Simulation summary

| crystal | space group | case | theory | density of states within about 0.4 eV of the Fermi energy [states/eV per atom] |
|---|---|---|---|---|
| Sc7Si2Te2 | Imm2 | In(Si), on 1 of 6 sublattice sites | DFT (PBEsol) | 1.035 |